Computed values

Zn3BeTe4 (space group I-42m) was studied in DD-r2SCANH with spin-orbit coupling, where its calculated Eg equals 2.7 eV.
CsRbSiTe3 (space group C2/m) was studied in r2SCAN+rVV10, where its mass density equals 4.16 g cm⁻³, its decomposition energy (negative if stable) equals 6 meV per atom and its E_coh equals 3.14 eV/atom.
Within r2SCAN+rVV10, Rb2MgS3 (space group P-1) (non-spin-polarized) is found to have a mass density of 2.74 g cm⁻³ and an E_coh of 3.39 eV/atom.
BaHf(BO3)2 (space group R-3) was studied in hybrid DFT (HSE06), where its calculated minimum direct energy gap equals 6.61 eV and its bandgap calculated with spin–orbit coupling (SOC) equals 6.60 eV.
Within DFT (r2SCAN), titanium arsenide (space group P63/mmc) is found to have a mass density of 5.89 g cm⁻³, a decomposition energy (negative if stable) of 44 meV per atom, an E_coh of 4.79 eV/atom and a DOS at EF of 0.70 per eV per atom.
Within DFT (r2SCAN), ordered MoGe0.5Si1.5 (space group P4mm) is found to have a formation energy from the elements of -0.4 eV/atom.
FrTi3O6 (space group P21/m) was studied in DFT (r2SCAN) (remark: the magnetic order is undecided), where its largest site-resolved magnetic moment equals 0.51 μB, its volume magnetization μ0M equals 0.04 T, its unsigned degree of spin polarisation at EF equals 8 % and its E(lowest non-FM order) − E(FM) equals 4 meV per magnetic atom.
BeAl3SiAs5 (space group P2) was studied in hybrid DFT (HSE06), where its magnetic moment equals 0.0 Bohr magnetons per atom.